- tetragonal Ba$_{2}$RhAgN (P4/mmm, No. 123), O$_{\mathrm{N}}$, on 1 of 6 sublattice sites: BEEF-vdW substitution energy -2.64 eV
- trigonal Sc$_{3}$RhGa$_{3}$Si$_{2}$ (P31m, No. 157), La$_{\mathrm{Sc}}$, on 1 of 9 sublattice sites: r2SCAN+D3(BJ)-ATM substitution energy 1.01 eV
- monoclinic hafnium tritelluride (HfTe$_{3}$) (P2$_{1}$/m, No. 11), S$_{\mathrm{Te}}$ (site 1 of 3), on 1 of 24 sublattice sites: rVV10 substitution energy -0.84 eV
- chalcopyrite cadmium tin diphosphide, Pt$_{\mathrm{Sn}}$, on 1 of 8 sublattice sites: r2SCAN+D3(BJ)-ATM substitution energy 1.09 eV